DFT results

crystal, case, method, remark, result
amorphous Al2O3 with 7.2 OH/nm², "reaction MoO2Br2 → MoO2Br* + Br*, 1.11 nm² of surface per supercell", r2SCAN+rVV10, one patch of a glass that a learned potential made; other bonds change too; the slab has a lower form, Mo–O separation at the saddle point for the bond that forms 2.90 Å; Br–Al separation at the saddle point for the bond that forms 3.66 Å; Mo–Br separation at the saddle point for the bond that breaks 4.15 Å; minimum possible magnitude of the transition state's imaginary frequency 38 cm-1
TiN(111) with θ(O) = 1 at the next N sites and θ(H) = 1/3 on top of the O, "reaction Mo(MeCp)(CO)2(NO) → Mo(MeCp)(CO)(NO)* + CO (Mo(MeCp)(CO)2(NO) = dicarbonyl(methylcyclopentadienyl)(nitrosyl)molybdenum), 0.93 nm² of surface per supercell", r2SCAN+rVV10, -, Mo–O separation at the saddle point for the bond that forms 2.57 Å; Mo–C separation at the saddle point for the bond that breaks 2.50 Å; minimum possible magnitude of the transition state's imaginary frequency 79 cm-1
amorphous Ta2O5 with 4.7 OH/nm², "reaction Mo(cht)(CO)3 → Mo(cht)(CO)2* + CO (Mo(cht)(CO)3 = tricarbonyl(cycloheptatriene)molybdenum), 1.27 nm² of surface per supercell", r2SCAN+rVV10, one patch of a glass that a learned potential made; other bonds change too; the slab has a lower form, Mo–O separation at the saddle point for the bond that forms 2.42 Å; Mo–C separation at the saddle point for the bond that breaks 2.61 Å; minimum possible magnitude of the transition state's imaginary frequency 122 cm-1; ΔZPE‡ relative to the separated reactants 0.03 eV
wurtzite CoO(0001) with 5.7 bridging OH per nm² (a model of cobalt's native oxide), "reaction MoOF4 → MoOF3* + F*, 1.40 nm² cell", r2SCAN+rVV10, other bonds change too, Mo–O separation at the saddle point for the bond that forms 1.78 Å; F–Co separation at the saddle point for the bond that forms 2.02 Å; Mo–F separation at the saddle point for the bond that breaks 2.79 Å; minimum possible magnitude of the transition state's imaginary frequency 95 cm-1; ΔZPE‡ relative to the separated reactants 0.02 eV
α-cristobalite SiO2(101) terminated by 4.9 non-geminal single silanol groups per nm², "reaction Mo(CO)6 → Mo(CO)5* + CO (neutral ligand's displacement), slab model with a 1.63 nm² lateral cell", r2SCAN+rVV10, -, "R(Mo-O) in the transition-state geometry, new bond 2.72 Å; transition-state interatomic distance of the Mo–C bond broken in the reaction 2.83 Å; lower-bound estimate of the transition structure's imaginary frequency 110 cm-1"